Simulation summary

When the reaction IrF6* + Si* → IrF5* + SiF* on Si-terminated IrSi(011) (axes b < a < c) precovered with 7.6 Si per nm² (1.57 nm² surface supercell) is calculated with RPBE//rev-vdW-DF2 (remark: the surface itself rearranges; the clean surface's value is doubtful; only an estimate, as no saddle converged; it binds differently on the clean surface; the top lies below the separated reactants or products), the energy of the transition state less that on the clean surface, both relative to the gas is -1.27 eV.

We ran PBEsol on a (001) SrTiO3/SrHfO3 perovskite SL (3/1 superlattice, fully relaxed, space group Pc, pseudocubic axes with a ≤ b, single domain, 0 K, clamped strain) (remark: the same calculation in r2SCAN+rVV10 missed its lab check; functionals disagree on how polar it is; the cell is polar, so this may be a frozen ferroelectric's response; its symmetry isn't settled; omits the quantum motion that keeps real SrTiO3 non-polar) and found that its lowest principal static permittivity is 57.3, its middle principal static permittivity is 87.7 and its highest principal static permittivity is 136.

We ran collision theory for hard spheres 5 Å across on the protonolysis reaction InFI2(g) + HI(g) → InI3(g) + HF(g) (remark: not checked against measurements; no saddle was found, and the real rate may be far lower) and found that its log10 of an upper bound on the rate constant in cm³ molecule⁻¹ s⁻¹ (100 °C, high-pressure limit) is -9.6, its log10 of an upper bound on the rate constant in cm³ molecule⁻¹ s⁻¹ (200 °C, high-pressure limit) is -9.6, its log10 of an upper bound on the rate constant in cm³ molecule⁻¹ s⁻¹ (300 °C, high-pressure limit) is -9.6 and its log10 of an upper bound on the rate constant in cm³ molecule⁻¹ s⁻¹ (400 °C, high-pressure limit) is -9.5.

We ran r2SCAN-D4//ωB97X-D3(BJ) on the gas-phase protolysis Sn(OH)Cl3 + H2O → Sn(OH)2Cl2 + HCl and found that its reaction enthalpy at 298 K is 52.0 kJ/mol.

When hydrogen at an interstitial site neighboring lanthanum replacing zirconium in zircon-type ZrSiO4 (charge -1, spin 1/2, about C1 symmetry, nucleus: O with 1 Si at 1.61 Å and 2 Zr at 2.20 to 2.22 Å, 2.22 Å from the atom with the most spin) is calculated with r2SCAN on HSE06 geometries (remark: this charge is never the stable one; in a test radical the isotropic part was over 25% off the all-electron value), the isotropic ¹⁷O hyperfine coupling a is 2.28 MHz and the axial ¹⁷O hyperfine coupling b (A∥ = a + 2b) is -0.95 MHz.

We ran r2SCAN+rVV10 on an O atom (bonded to C and Si, and to Ti of the surface; O-C 1.43 Å, O-Si 1.70 Å, O-surface Ti 2.21 Å) of intact adsorbed Si(OEt)4 on bare TiN (100) substrate (θ = 0.86 nm⁻²) and found that its height above the adsorbate-free surface's top heavy atom is 2.1 Å.

When nickel at an interstitial site in Al7BN8 in Cm, monoclinic (alloy with ordered site occupancies) is calculated with HSE06 (remark: a lower state may be missing; a further charge may be stable; this method missed its lab check), the highest stable charge is 2 e.

When hydroxylated bixbyite Y2O3(111), with 3.1 bridging OH per nm², after replacing 1.0 OH per nm² by Br (surface unit cell of 1.94 nm²) is calculated with rev-vdW-DF2//r2SCAN+rVV10, the shift of the vacuum level from the unmodified surface (against the potential deep in the slab) is 0.75 eV.

When an O atom (bonded to 2 In and 2 Zn; 3.80 Å from the defect) at an O vacancy (charge +2; the missing O was bonded to 3 In and 1 Zn; nearest metals Zn at 2.2 Å, In at 2.4 Å, In at 2.5 Å, In at 2.6 Å and In at 3.0 Å) in a-InGaZnO (In:Ga:Zn = 5:1:3) is calculated with r2SCAN (remark: not checked against measurements; a learned potential made the glass; without the cell's charged background, about 0.2 eV higher per unit of positive charge; with the core hole its sign may differ), the initial-state O 1s binding-energy shift (relative to its element's mean in the defect-free film) is -0.40 eV and the initial-state O 1s binding-energy shift (relative to the same atom without the defect) is -0.23 eV.

We ran r2SCAN+rVV10 on rescaled r2SCAN geometries on P trapped at a vacancy of Pt in PtAl2 in Fm-3m (P next to 8 Al, including the vacancy's formation, P taken from P2 gas, removed Pt referred to the pure element) (remark: not checked against measurements) and found that its solution energy (without zero-point energy) is 0.03 eV and its solution energy (with zero-point energy from r2SCAN) is 0.04 eV.

We ran PBEsol on HSE06 geometries on technetium replacing titanium in rutile (titania) (charge +2, spin 1/2, about C2 symmetry, nucleus: Ti with 6 O at 1.93 to 2.07 Å, 3.63 Å from the atom with the most spin, mean of 4 alike) (remark: hardly checked against measurements for such a metal) and found that its isotropic ⁴⁷Ti hyperfine coupling a is -3.60 MHz and its axial ⁴⁷Ti hyperfine coupling b (A∥ = a + 2b) is -0.47 MHz.

When Mg substituting for Al at the Σ5 (310)[001] symmetric tilt grain boundary in θ-CuAl2 (one solute atom per 0.91 nm²) is calculated with r2SCAN (remark: not checked against measurements), the segregation energy from a substitutional site in bulk CuAl2 (negative if bound) (most stable site) is -0.41 eV.

When palladium in Fm-3m, cubic (tensile axis ∥ [111], all other σ_ij = 0) is calculated with RPBE (remark: not checked against measurements; in r2SCAN an instability sets in before the peak), the engineering tensile strain at the peak stress is 25 %.

When a nitrogen vacancy neighboring zinc replacing aluminum in wurtzite aluminum nitride (spin state with total moment 0 μB for defect charge +2 and 1 μB for defect charge +1) is calculated with r2SCAN (remark: such values missed their lab check), the relaxation energy (charge +2, from the geometry of charge +1) is 1.06 eV, the Huang Rhys factor (charge +2, from the geometry of charge +1) is 30, the effective phonon energy (charge +2, along the +2/+1 configuration coordinate) is 30 meV, the relaxation energy (charge +1, from the geometry of charge +2) is 1.18 eV, the Huang Rhys factor (charge +1, from the geometry of charge +2) is 32 and the effective phonon energy (charge +1, along the +2/+1 configuration coordinate) is 32 meV.

We ran PBEsol on r2SCAN geometries on tin at an interstitial site in molybdenum monocarbide in P-6m2, hexagonal (remark: not checked against measurements; it pushes an atom of C off its site) and found that its solution energy (against bulk Sn) is 11.17 eV.

When the reaction Ru(dmpd)2* → Ru(CH3C(CH2)CHC(CH2)CH2)(dmpd)* + H* on Ru(10-15) precovered with 11.8 H per nm² (1.69 nm² cell, dmpd: 2,4-dimethylpentadienyl) is calculated with RPBE//rev-vdW-DF2 (remark: it binds differently on the clean surface), the energy of the transition state less that on the clean surface, both relative to the gas is 2.85 eV.

When the gas-phase protolysis Ga(CH3)3 + CH3SH → Ga(CH3S)(CH3)2 + CH4 is calculated with ωB97X-D3(BJ), the activation entropy at 298 K and 1 bar (from separated reactants, singlet path) is -165.2 J/(mol K) and the zero-point contribution to the activation enthalpy (from separated reactants, singlet path) is 0.9 kJ/mol.

We ran LDA on polar Pca2₁ Hf0.25Zr0.75O2 containing Sc on 12.5% of cation sites together with compensating O-site vacancies on 3.12% of O sites (fully relaxed, one Zr21Hf7Sc4O62 special quasirandom structure (SQS), single-domain, x_1 along the long axis and x_3 along P, with P referenced to fluorite) (remark: not checked against measurements; the polar phase is strongly distorted; functionals disagree widely) and found that its piezoelectric constant d33 is -0.1 pm/V and its piezoelectric constant d33,f of a clamped film (along c) is 0.08 pm/V.

When C on Si's site next to S on Si's site in diamond cubic Si in Fd-3m (in its lowest form at each charge) is calculated with HSE06, the change in formation energy at a hydrostatic volume change of -1.5% (charge +1, Fermi level at the valence band top) is -156 meV, the change in formation energy at a hydrostatic volume change of +1.5% (charge +1, Fermi level at the valence band top) is 147 meV, the change in formation energy at -2% biaxial strain in the (001) plane in the most favourable orientation (charge +1, Fermi level at the valence band top) is -194 meV, the change in formation energy at +2% biaxial strain in the (001) plane in the most favourable orientation (charge +1, Fermi level at the valence band top) is 391 meV, the change in formation energy at -1% strain under uniaxial stress along [110] in the most favourable orientation (charge +1, Fermi level at the valence band top) is -59 meV and the change in formation energy at +1% strain under uniaxial stress along [110] in the most favourable orientation (charge +1, Fermi level at the valence band top) is 23 meV.

We ran LAK on r2SCAN geometries on an O atom (bonded to 3 Ga; 3.04 Å from the defect) at an O vacancy (charge +2; the missing O was bonded to 3 Ga; nearest metals Ga at 1.9 Å, Ga at 1.9 Å, Ga at 2.0 Å, Ga at 3.5 Å and Ga at 3.6 Å) in a-InGaO (In:Ga = 1:5) (remark: such values missed their lab check; a learned potential made the glass) and found that its quadrupole coupling C_Q of ¹⁷O is 4.20 MHz.

When gold replacing arsenic in monoclinic arsenic(III) selenide in P21/c, monoclinic (occupying 4e with 3 Se neighbours at an average 2.43 Å) is calculated with HSE06, the distance from the Au atom to its nearest neighbour, Se (charge +2) is 2.45 Å, the displacement of the Au atom from the lattice site (charge +2) is 1.64 Å, the distance from the Au atom to its nearest neighbour, Se (charge 0) is 2.41 Å, the displacement of the Au atom from the lattice site (charge 0) is 1.02 Å, the distance from the Au atom to its nearest neighbour, Se (charge -1) is 2.43 Å and the displacement of the Au atom from the lattice site (charge -1) is 1.02 Å.

We ran HSE06 on r2SCAN geometries on Se-doped InSb (F-43m, 9.0×10²⁰ cm⁻³, 6.25% of Sb sites substituted) (neutral dopants in a periodic supercell, lattice constants fixed at the undoped r2SCAN+rVV10 values, without SOC) (remark: not checked against measurements) and found that its band velocity relative to the undoped band's (corrected for the array's band folding, at the Fermi surface) is 0.94, its spectral weight kept by the unfolded band (at the Fermi surface) is 73 %, its share of the band on Se (at the Fermi surface) is 5.0 % and its share of the band on the replaced atom before doping (at the Fermi surface) is 3.0 %.

When aqueous Si-N bond scission in Si(OH)2F-NHSiH3 (a cluster representing silicon nitride) by H3PO4 in the presence of H3O⁺ (reactants plus 3 explicit H2O, preformed etchant complex conc. 1 M, associative mechanism) is calculated with ωB97M-V/SMD//B3LYP-D4 (remark: this method missed its lab check; ωB97M-V's Si-N barriers are far below those from measured etch rates), the Gibbs energy barrier at 25 °C (largest rise from the reactants or any minimum reached first) is 28.2 kJ/mol and the log10 of the Eyring rate per bond in s⁻¹ (25 °C, 1 mol/L of preassociated etchant) is 7.8.

We ran r2SCAN on Co substituting for Al at the coincidence interface of RuAl(110) with N-terminated TiN(111) (Γ = 1/1.64 atoms/nm², 13:21 interface supercell, twisted by 11.3°, TiN lattice strained 1.7% and -1.2%) (remark: not checked against measurements; an idealized interface, with no sites tried inside the TiN; the host has moments that may be an artifact) and found that its free-surface segregation energy from a substitutional site in bulk RuAl (negative if bound) (solute on the RuAl fracture surface) is -0.01 eV.